DFT results

We ran r2SCAN on Ta2GeC (space group P63/mmc) and found that its ⟨V$_{Bader}$⟩(Ta) is 12.9 Å³, its ⟨V$_{Bader}$⟩(Ge) is 19.3 Å³ and its ⟨V$_{Bader}$⟩(C) is 11.5 Å³. We ran r2SCAN on CaTi$_2$Rh$_2$ (space group No. 139) and found that its ⟨V$_{Bader}$⟩(Ca) is 14.0 Å³, its ⟨V$_{Bader}$⟩(Ti) is 11.9 Å³ and its ⟨V$_{Bader}$⟩(Rh) is 29.3 Å³.